Computed values

Crystal & Case & Theory & Remark & Result \\
\hline
an extra Mo atom in borosilicate glass with four B to 15 Si & mean over cells' lowest sites & DFT (r2SCAN) & not checked against measurements; the glass is a bond-switching model; inside a band & (3+/2+) charge transition level above the VBM -0.20 eV \\
single chlorine atom adsorbed on a suspended GaSe monolayer & - & rev-vdW-DF2 & such values missed their lab check & (1+/0) charge transition level above the VBM 1.01 eV; (1+/0) charge transition level below the CBM 0.86 eV; (+1/0) charge transition level relative to the vacuum level -5.01 eV; (0/1-) charge transition level above the VBM 1.04 eV; (0/1-) charge transition level below the CBM 0.82 eV; (0/-1) charge transition level relative to the vacuum level -4.98 eV \\